Simulation summary

Crystal  Space group  Case  Method  Remark  Total magnetization of the cell [Bohr magnetons]  Largest single-site spin moment (m_max) [Bohr magnetons]
VSnS4  P2/c  neutral antisite S on the Sn sublattice, 24 atoms/cell  HISS  -  4  1.727
Na2Cu3Ge4O12  P-1  Si substituting for Ge (5-fold site), 1 in 8  SOGGA11  not the ground state; doubtful: the run may have ended in a false, metastable or unconverged electronic or spin state  4  0.655
Cu2MoCl6  -  neutral Cu vacancy in a sheet, 36 atoms/cell  r2SCAN  -  7  1.918
zinc-blende InAs  -  Na substituting for In, 1 of 16 replaced  HSE06  doubtful  0.230  0.019
NbCo2  Fd-3m  Sc substituting for Nb, 1 of 8 replaced  r2SCAN  doubtful  24.85  1.642
Si2CN4  Aea2  Rh substituting for Si, 25% Rh  r2SCAN  -  1  0.439
LiCoPO4  C2/c  neutral Li-on-P antisite, 42-atom cell  PBEsol  -  21.97  2.732
Rb4CdZnSn2  C2/m  Cu substituting for Zn, 1 of 4 replaced  r2SCAN  -  0.903  0.084